Calculated properties

InMn2N [#63] by DFT (r2SCAN) => maximum on-site magnetic moment 3.34 μ_B, magnetization 0.00 T, absolute DOS spin polarization at EF 0.00 %, energy of the lowest non-ferromagnetic order relative to the ferromagnetic state -217 meV per magnetic atom
Al3Fe3Si2 [#1] by DFT (r2SCAN) => maximum on-site magnetic moment 1.25 μ_B, magnetization 0.00 T, absolute DOS spin polarization at EF 0.00 %
Ba2CaZn2 [#139] by DFT (r2SCAN) (remark: the magnetic order is undecided) => maximum on-site magnetic moment 0.04 μ_B, magnetization 0.01 T, absolute DOS spin polarization at EF 2 %
Ge3MnO24P6Sr2 [#1] by r²SCANh (remark: the magnetic order is undecided) => maximum on-site magnetic moment 4.23 μ_B, magnetization 0.14 T, energy of the lowest non-ferromagnetic order relative to the ferromagnetic state 0.0 meV per magnetic atom
Y2ZrN3 [P63/mmc] by DFT (r2SCAN) (remark: the magnetic order is undecided) => maximum on-site magnetic moment 0.18 μ_B, magnetization 0.08 T, absolute DOS spin polarization at EF 7 %, energy of the lowest non-ferromagnetic order relative to the ferromagnetic state 2 meV per magnetic atom
Ge3KMn5 [#139] by DFT (r2SCAN) (remark: the magnetic order is undecided) => maximum on-site magnetic moment 3.81 μ_B, magnetization 0.29 T, absolute DOS spin polarization at EF 3 %, energy of the lowest non-ferromagnetic order relative to the ferromagnetic state -118 meV per magnetic atom
Ba2O6ScW [#225] by DFT (r2SCAN) (remark: the magnetic order is undecided) => maximum on-site magnetic moment 0.20 μ_B, magnetization 0.00 T, absolute DOS spin polarization at EF 0.00 %, energy of the lowest non-ferromagnetic order relative to the ferromagnetic state -6 meV per magnetic atom
Au4Cu4Ni11Pt20Zn3 [#65] by DFT (r2SCAN) (remark: the magnetic order is undecided) => maximum on-site magnetic moment 1.10 μ_B, magnetization 0.31 T, absolute DOS spin polarization at EF 51 %, energy of the lowest non-ferromagnetic order relative to the ferromagnetic state 0.0 meV per magnetic atom